1. gas-phase ligand exchange Pt(MeCp)(CH3)3 + Zn(C2H5)2 → Pt(C2H5)(MeCp)(CH3)2 + Zn(C2H5)(CH3): transition-state theory with Eckart tunneling on PBE0-D3(BJ)//ωB97X-D3(BJ) (remark: not checked against measurements; a far lower saddle may exist; another path may be far faster) decadic logarithm of the reaction rate constant in cm³ per molecule per second at 200 °C in the high-pressure limit -35.2
2. gas-phase ion-pair formation e⁻ + SbH2(NEt2) → SbH(NEt2)⁺ + H⁻ + e⁻: ωB97M-V//ωB97X-D3(BJ) (remark: not checked against measurements) thermochemical reaction threshold ΔE(0 K) 8.47 eV
3. amorphous InGaZnO4 with 6.9 OH per nm², band of the bend of OH bonded to two Zn (mixed with the W-F stretch of F bonded to W; the lower in wavenumber of 2 such; one mode per cell) at the reacting site before the step O-H* + O-WF5* → (O)2WF4* + HF (earlier: WF6 binds at O-H and loses F as HF), 1.2 nm² cell: GGA-PBEsol (remark: not checked against measurements; one small patch, and a learned potential made the glass) infrared intensity per cell for polarization perpendicular to the surface 20 km/mol
4. amorphous oxide with a metal composition of In:Ga:Zn = 1:2:1, O atom (of a hydroxyl; neighbours Ga at 1.90 Å (which has 4 O), Ga at 1.95 Å (5 O); H at 0.967 Å; 0.97 Å from the defect) at interstitial H (charge +1; as a hydroxyl; nearest metals Ga at 2.4 Å, Ga at 2.5 Å, Zn at 2.9 Å, In at 3.1 Å and Ga at 3.2 Å): HSE06 ΔSCF on r²SCAN geometries (remark: a learned potential made the glass; without the cell's charged background, about 0.2 eV higher per unit of positive charge) ΔBE(O 1s) relative to the O mean in the defect-free film 2.24 eV
5. gaseous ScMe2, name: dimethylscandium: binary-encounter-Bethe (BEB) theory on G0W0 levels//ωB97X-D3(BJ) (remark: not checked against measurements) σ_ion (total, electron impact, 50 eV) 11.9 Å², σ_ion (total, electron impact, 70 eV) 12.2 Å², σ_ion (total, electron impact, 100 eV) 11.5 Å², σ_ion (total, electron impact, 200 eV) 8.86 Å², σ_ion (total, electron impact, 500 eV) 5.09 Å², σ_ion (total, electron impact, 1000 eV) 3.06 Å²
6. indium gallium oxide (amorphous, 2 In per 1 Ga), O atom (bonded to 3 In and 1 Ga at 2.08 to 2.22 Å), undefected host, quenched structure no. 6: r²SCAN with semicore states (remark: such values missed their lab check; a learned potential made the glass) ¹⁷O quadrupole coupling C_Q (eQV_zz/h) 1.23 MHz
7. gaseous In(OH), name: hydroxoindium: binary-encounter-Bethe (BEB) theory on G0W0 levels//ωB97X-D3(BJ) (remark: this method missed its lab check) maximum of the total ionization cross section σ_ion(E) for electron collisions 6.77 Å²
8. gallium zinc oxide (amorphous, 1 Ga per 1 Zn), O atom (neighbours Ga at 1.84 Å (which has 4 O), Zn at 1.93 Å (4 O), Zn at 2.12 Å (4 O), Zn at 2.20 Å (4 O)), pristine, quenched model 8, 1 eV broadening, energies calibrated against the measured ZnO peak: LAK with a full core hole on r²SCAN geometries (remark: such values missed their lab check; a learned potential made the glass) O K-edge absorption onset at a cross section of 0.25 Mb 532.45 eV, centroid energy of the O K-edge absorption spectrum between 528 and 548 eV 538.47 eV, O K-edge NEXAFS peak position (1st of 2) 534.9 eV, photon energy of O K-edge absorption peak 2 of 2 544.0 eV
9. initially clean m-WO3(001) with an adsorbed HF density of 5.5 × 10¹⁴ cm⁻², removal of one surface atom as WO2F2(g), lateral cell area of 1.08 nm²: RPBE//r²SCAN+rVV10 (remark: not checked against measurements; an upper bound) E_removal (easiest site found, any ligands from the surface) 1.25 eV
10. the reaction Ti(CH3)* → Ti* + CH3* on Si/Ti-terminated Ti5Si3(0001): harmonic transition-state theory on rev-vdW-DF2 (remark: this method missed its lab check on barriers; the program warned about an electronic state) base-10 logarithm of the forward reaction rate constant in s⁻¹ at 200 °C 5.8, base-10 logarithm of the forward reaction rate constant in s⁻¹ at 300 °C 7.0, base-10 logarithm of the forward reaction rate constant in s⁻¹ at 400 °C 7.8, base-10 logarithm of the per-site reverse rate constant in s⁻¹ at 300 °C and unit coverages 3.1
11. Si–N scission by OH⁻(aq) at SiF2-NH in cyclo-SiF2NH(SiH2NH)3 (Si3N4 cluster model), with 3 extra explicit solvent waters and 1 molar etchant, a second alternative (associative) to the lowest-lying pathway found: ωB97M-V/SMD//B3LYP-D4 (remark: this method missed its lab check; ωB97M-V's Si-N barriers are far below those from measured etch rates) largest free energy barrier at 25 °C measured from the reactants or any preceding minimum 63.8 kJ mol⁻¹
12. wurtzite GaN (P6_3mc), Fe-for-Ga substitution complexed with a missing Ga atom, total spin moment of 5 μB in the -1 charge state and 6 μB in the -2 charge state: HSE (remark: may be a broken-symmetry spin state; the spin is unsure; such values missed their lab check) relaxation energy in charge state -1, from the equilibrium geometry of charge state -2 0.45 eV, Huang–Rhys factor in charge state -1, starting from the geometry of charge state -2 9.1, 1D effective phonon energy ħΩ, charge -1, -1/-2 CCD 41 meV, relaxation energy in charge state -2, from the equilibrium geometry of charge state -1 0.48 eV, Huang–Rhys factor in charge state -2, starting from the geometry of charge state -1 9.4, 1D effective phonon energy ħΩ, charge -2, -1/-2 CCD 43 meV
13. SiHCl3 adsorbed on Co/Si-terminated CoSi(100) precovered with 1.3 iPr-amd per nm², 1.56 nm² cell, iPr-amd: N,N'-diisopropylacetamidinate: rev-vdW-DF2 (remark: this method missed its lab check on clean surfaces) E_ad (negative = bound) -0.47 eV
14. aqueous conversion of [Ti(NH2OH)(H2O)5]³⁺ (octahedral, doublet, ligand bound by 1 O on N, protonated at amine N) to [Ti(NH2OH)(H2O)6]³⁺ (pentagonal bipyramidal, doublet, ligand bound by 1 O on N, protonated at amine N), balanced by liquid water; ligand, in any protonation state: hydroxylamine: ωB97M-V/SMD//B3LYP-D4 with 12 explicit outer waters and a learned potential's vibrations (remark: not checked against measurements; unsure by about 10 kJ/mol) ΔG° at 25 °C 14.0 kJ mol⁻¹
15. a-SiO2 with OH coverage of 4.1 nm⁻², surface Si atom (bonded to 3 O, and to O of the adsorbate; 1.7 Å below the adsorbate-free surface's top heavy atom) beside intact adsorbed OH, 0.69 nm⁻² coverage: PBEsol ΔSCF on r²SCAN+rVV10 geometries (remark: its lab check passed, but had no case like this; one small patch, and a learned potential made the glass; the surface is metastable, as it has a lower form; a bond of the surface opens) binding energy E_b of the silicon 2p3/2 level with respect to the vacuum level of the surface without adsorbates (calibrated to one measured line) 108.02 eV, Si 2p3/2 chemical shift referenced to the substrate's own Si 2p3/2 line -0.57 eV
16. the aqueous cleavage of the Mo-O bond of MoO2(OH)-OMoO2OH (a cluster model of MoO3) by acid hydrolysis with H3O⁺, 2 further explicit waters, etchant at 1 mol/L, hydrolysis: ωB97M-V/C-PCM//B3LYP-D4 (remark: this method missed its lab check; the change with temperature is unreliable; the metal has fewer neighbors than in many solids, so may react far more easily than its film; the metal may hold too few waters; ωB97M-V's barriers on metals are below measured ones; forms with a further bridge, which can be much lower, were left out) log10 of the per-bond transition state theory rate in s⁻¹ at 80 °C in 1 M etchant 6.5, log10 of the per-bond transition state theory rate in s⁻¹ at 160 °C in 1 M etchant 6.0